- CuHg2Te3 [No. 44]: r²SCAN+rVV10, with independent particles 365 nm k value of the film 1.40, n (film, λ = 365 nm) 2.54
- TlSe-type InGaTe2 [I4/mcm]: r²SCAN+rVV10 bulk modulus B_0 25 GPa
- Pb3CdSe4 [R-3m]: DFT-HSE06 computed smallest direct band-gap energy E_g,dir 0.89 eV
- MgZnSnO4 [No. 91], gap: G0W0: derived from HSE06, and from the Bethe-Salpeter equation (on r²SCAN's bands, from G0W0's gap), with any spin-orbit correction E_opt (lowest bright exciton, with any SOC correction) 4.66 eV
- rhombohedral BiAlO3 [No. 161]: r²SCAN's bands fitted to HSE06's (with spin-orbit coupling) bandgap of the input band structure (HSE06 with SOC) 3.69 eV
- InSnBr3 [No. 161]: Boltzmann equation in r²SCAN+rVV10 average phonon broadening relative to mode frequency at 300 K from the BTE with the r2SCAN functional 48.37 %
- CoPt2Al4 [No. 166]: DFT-r2SCAN formation enthalpy -0.93 eV per atom
- SrSc2O4 [Cmcm], temperature: 300: DFT-HSE06 BTE-calculated κ_latt in the direction of easiest heat flow at 300 K (DFT-HSE06) 10.72 W/mK, average lattice thermal conductivity without isotope scattering at 300 K from the Boltzmann transport equation using HSE06 8.31 W/mK, Γ_4ph/Γ_total of heat-carrying modes (300 K, BTE, HSE06) 6.6 %, phonon mean free path at 50% cumulative lattice thermal conductivity at 300 K (BTE, HSE06) 29.0 nm, phonon thermal conductivity along a at 300 K from the BTE with HSE06 force constants 10.72 W/mK, κ_ph,b (300 K, HSE06 BTE) 6.65 W/mK
- Hf6ON2 [No. 162]: Meep, on r²SCAN extinction ratio of the wire-grid polariser at a wavelength of 365 nm 24.7 dB, wire-grid transmittance T at λ = 365 nm 66 %
- Fe2Co3Si [No. 164]: Meep, on r²SCAN image contrast of the mask's dense lines 97.7 %, reticle-induced offset in best focus between two pitches 5.6 nm
- MgZr6Sn [P-6m2]: DFT-r2SCAN bulk modulus B_0 95 GPa
- LaPd5 (10-13) surface [No. 191]: DFT-PBEsol work function φ 4.35 eV
- Mg2CdTe3 [Cc], (101) surface: r²SCAN+rVV10 surface energy per unit area 0.44 J m⁻²
- LuBiO4 [P4/nbm]: DFT-HSE06 formation enthalpy -1.97 eV per atom
- defect chalcopyrite HgGa2Te4 [I-4], (100) surface: DFT-r2SCAN surface energy per unit area 0.34 J m⁻²
- LaMoO3 [No. 62], temperature: 300: Boltzmann equation in the hybrid HSE06 HSE06 average phonon linewidth-to-frequency ratio at 300 K 2.3 %, off-diagonal share of the phonon thermal conductivity at 300 K calculated with HSE06 7.15 %